Computed values

Formula, System, Functional, Remark, Energy change on reactive adsorption of the gas-phase molecule (negative if exothermic) [eV]
SiMeCl3 adsorbed on bare monoclinic ZrO2(-111), "coverage 0.75 per nm², reacted: split into SiCH3Cl2 (on O and Zr) and Cl (on Zr), 1 Si-Cl bond opened", ωB97M-V//r²SCAN+rVV10, not checked against measurements; other products may be lower, -3.16